DFT results

We ran GGA-PBEsol on BiSbO$_{4}$ (Cmmm) (4 GPa) and found that its lowest optical phonon frequency at Γ (imaginary shown as negative) is 22.41 cm⁻¹.
We ran PET-OMat-S (machine-learned potential) on Sc$_{2}$ZnPb (P4/mmm) (uniaxial strain ∥ [100]: +3%) and found that its lowest optical phonon frequency at Γ (imaginary shown as negative) is 78.54 cm⁻¹.